Simulation summary

With r²SCAN, we obtain for a Sb-for-Sn substitution (SbSn) (6-fold site) in CaSn$_{2}$O$_{4}$ (Imma) (1 in 8) (remark: doubtful) a substitutional energy of 2.11 eV.